First-principles data

Formula & Space group & Functional & Result \\
\hline
ordered Na0.5Li0.5RaF3 & #225 & r2SCAN+rVV10 & theoretical density 7.01 g/cc; ΔE vs. competing phases 5 meV/atom; E_coh per atom 4.86 eV per atom \\
YInS2 & #166 & DFT-HSE06 & theoretical minimum vertical gap between the valence and conduction bands 2.60 eV \\